DFT results

r2SCAN+rVV10 predicts that W (110) (Pm-3n) on rhombohedral Bi (01-12) has a W<sub>sep</sub> of 2.56 J/m2, a d<sub>min</sub> (film–substrate) of 2.84 Å and a contact potential of 0.630 eV.

r2SCAN+rVV10 predicts that cubic VN (100) on rhombohedral CdCN<sub>2</sub> (01-12) (remark: this method failed a lab check: work of separation) has a W<sub>sep</sub> of 0.861 J/m2.

r2SCAN+rVV10 gives Imm2 Cu2GeTe3(121) on P63/mmc MoS2(0001) (remark: this method failed a lab check: work of separation) a W<sub>sep</sub> of 0.225 J/m2.

r2SCAN+rVV10 predicts that Au (111) on TiO<sub>2</sub> (101) (rutile type) (remark: this method failed a lab check: a work of adhesion's change between two substrates) has a W<sub>sep</sub> of 0.640 J/m2, a work of adhesion (capped at twice the metal surface energy) of 0.638 J/m2 and a Young's contact angle of 119 °. When Au on TiO2 is measured, the work of adhesion is 0.54 J/m² ((110) face, solid metal particles, ultrahigh vacuum, GISAXS particle shape).

r2SCAN+rVV10 with HSE06 band edges predicts that tetragonal ZnSiAs<sub>2</sub> (100) grown on rhombohedral CaCN<sub>2</sub> (01-12) has an E<sub>v</sub>(ZnSiAs<sub>2</sub>) - E<sub>v</sub>(CaCN<sub>2</sub>) of 1.62 eV and an E<sub>c</sub>(ZnSiAs<sub>2</sub>) - E<sub>c</sub>(CaCN<sub>2</sub>) of -1.54 eV.

r2SCAN+rVV10 with HSE06 band edges predicts that orthorhombic SiSe<sub>2</sub> (100) grown on rhombohedral Bi<sub>2</sub>Te<sub>3</sub> (0001) has an E<sub>v</sub>(SiSe<sub>2</sub>) - E<sub>v</sub>(Bi<sub>2</sub>Te<sub>3</sub>) of -0.884 eV and an E<sub>c</sub>(SiSe<sub>2</sub>) - E<sub>c</sub>(Bi<sub>2</sub>Te<sub>3</sub>) of 1.51 eV.

r2SCAN+rVV10 predicts that tetragonal VNi<sub>3</sub> (101) on orthorhombic PtSi (011), lattice match 4 has a W<sub>sep</sub> of 4.14 J/m2, a d<sub>min</sub> (film–substrate) of 2.23 Å and a contact potential of -0.362 eV.

r2SCAN+rVV10 predicts that rhombohedral SbI<sub>3</sub> (0001) on rhombohedral Ge<sub>4</sub>As<sub>2</sub>Te<sub>7</sub> (0001) has a W<sub>sep</sub> of 0.272 J/m2, a d<sub>min</sub> (film–substrate) of 4.06 Å and a potential step due to the interface dipole of 0.00128 eV.

r2SCAN+rVV10 with HSE06 band edges predicts that Re (0001) on Sr-terminated orthorhombic perovskite-type SrHfO<sub>3</sub> (010) has an n-type Schottky barrier of 2.32 eV.

r2SCAN+rVV10 gives cubic V<sub>3</sub>Sb (100) on cubic V<sub>3</sub>Si (100) a W<sub>sep</sub> of 5.88 J/m2, a d<sub>min</sub> (film–substrate) of 2.34 Å and a contact potential of -0.781 eV.

r2SCAN+rVV10 with HSE06 band edges gives tetragonal SnO<sub>2</sub> (100) contacted by cubic K (110) (remark: this method failed a lab check: a barrier's change between two metals on one substrate) an n-type Schottky barrier of -0.539 eV and a p-type Schottky barrier of 3.39 eV.

r2SCAN+rVV10 with HSE06 band edges predicts that tetragonal Bi<sub>2</sub>O<sub>2</sub>Te (103) grown on tetragonal AlInAs<sub>2</sub> (100) [zincblende (110)] has an E<sub>v</sub>(Bi<sub>2</sub>O<sub>2</sub>Te) - E<sub>v</sub>(AlInAs<sub>2</sub>) of 0.323 eV and an E<sub>c</sub>(Bi<sub>2</sub>O<sub>2</sub>Te) - E<sub>c</sub>(AlInAs<sub>2</sub>) of -0.874 eV.

r2SCAN+rVV10 predicts that orthorhombic RuAl<sub>2</sub> (001) on orthorhombic BaH<sub>2</sub> (001) has a W<sub>sep</sub> of 1.38 J/m2, a d<sub>min</sub> (film–substrate) of 1.69 Å and a potential step due to the interface dipole of 2.56 eV.

r2SCAN+rVV10 predicts that P21212 As2SO6(001) on Pnma Ca2Ge(001) has a W<sub>sep</sub> of 1.80 J/m2, a d<sub>min</sub> (film–substrate) of 2.26 Å and a potential step due to the interface dipole of 2.32 eV.

r2SCAN+rVV10 predicts that trigonal Ti<sub>2</sub>O (0001) on hexagonal C (0001) has a W<sub>sep</sub> of 2.19 J/m2, a d<sub>min</sub> (film–substrate) of 2.20 Å and a contact potential of 0.386 eV.

r2SCAN+rVV10 predicts that rhombohedral Sb<sub>2</sub>TeSe<sub>2</sub> (0001) on tetragonal Bi<sub>2</sub>O<sub>2</sub>Te (112) has a W<sub>sep</sub> of 0.348 J/m2 and a d<sub>min</sub> (film–substrate) of 3.30 Å.

r2SCAN+rVV10 predicts that Ge<sub>8</sub>Te<sub>7</sub>Se [R3m] has a shear modulus μ of 28 GPa and a modulus of elasticity in tension of 66 GPa.

r2SCAN with HSE06 band edges gives a Ba/ZnS (001) Schottky contact (remark: this method failed a lab check: a barrier's change between two contacts on one III–V crystal; this method failed a lab check: a barrier's change between two nitrides or other such compounds on Si or Ge) an n-type Schottky barrier of 0.874 eV and a p-type Schottky barrier of 2.48 eV.

HSE06 with spin–orbit coupling gives the Sn<sub>0.0625</sub>Si<sub>0.9375</sub>/Ge<sub>0.625</sub>Si<sub>0.375</sub> heterojunction on a (001) Si substrate an E<sub>c</sub>(Ge0.625Si0.375) - E<sub>c</sub>(Sn0.0625Si0.9375) of 0.250 eV, an E<sub>v</sub>(Sn0.0625Si0.9375) - E<sub>v</sub>(Ge0.625Si0.375) of -0.403 eV, a theoretical band gap of Sn0.0625Si0.9375 of 0.846 eV and a theoretical band gap of Ge0.625Si0.375 of 0.693 eV.

r2SCAN+rVV10 gives Cmcm Pd3Te2(010) on C2/c Lu2SiO5(11-1) (remark: this method failed a lab check: work of separation) a W<sub>sep</sub> of 0.811 J/m2.

HSE06 with spin–orbit coupling gives the AlP<sub>0.5625</sub>As<sub>0.4375</sub>/GaP heterojunction on a (001) GaP substrate an E<sub>c</sub>(GaP) - E<sub>c</sub>(AlP0.5625As0.4375) of 0.580 eV, an E<sub>v</sub>(AlP0.5625As0.4375) - E<sub>v</sub>(GaP) of -0.234 eV, a theoretical band gap of AlP0.5625As0.4375 of 1.87 eV and a theoretical band gap of GaP of 2.22 eV.

HSE06 with spin–orbit coupling gives Al0.8125Ga0.1875As/Al0.0625Ga0.9375As on GaAs(001) an E<sub>c</sub>(Al<sub>0.0625</sub>Ga<sub>0.9375</sub>As) - E<sub>c</sub>(Al<sub>0.8125</sub>Ga<sub>0.1875</sub>As) of -0.156 eV, an E<sub>v</sub>(Al<sub>0.8125</sub>Ga<sub>0.1875</sub>As) - E<sub>v</sub>(Al<sub>0.0625</sub>Ga<sub>0.9375</sub>As) of -0.438 eV, a theoretical band gap of Al<sub>0.8125</sub>Ga<sub>0.1875</sub>As of 1.97 eV and a theoretical band gap of Al<sub>0.0625</sub>Ga<sub>0.9375</sub>As of 1.37 eV.

r2SCAN+rVV10 with HSE06 band edges predicts that tetragonal K<sub>2</sub>MgH<sub>4</sub> (001) grown on cubic BaSnO<sub>3</sub> (110), lattice match 2 has an E<sub>v</sub>(K<sub>2</sub>MgH<sub>4</sub>) - E<sub>v</sub>(BaSnO<sub>3</sub>) of 2.36 eV and an E<sub>c</sub>(K<sub>2</sub>MgH<sub>4</sub>) - E<sub>c</sub>(BaSnO<sub>3</sub>) of 4.38 eV.

r2SCAN+rVV10 predicts that rhombohedral Sr<sub>3</sub>P<sub>2</sub>O<sub>8</sub> (01-15) on tetragonal Ag<sub>2</sub>ZnSnS<sub>4</sub> (103) has a W<sub>sep</sub> of 0.848 J/m2, a d<sub>min</sub> (film–substrate) of 2.09 Å and a potential step due to the interface dipole of -1.07 eV.